DFT results

Compound, Case, Theory, Remark, "Grafting density giving the lowest per-molecule energy (of 3.64, 4.55 and 5.21) [molecules/nm²]"
bare (111)-oriented copper surface, "ordered monolayer of C6H6O (R-OH → RO* + ½ H2, R = phenyl)", r2SCAN+rVV10 on rev-vdW-DF2 geometries, this kind of calculation missed its lab check, 4.55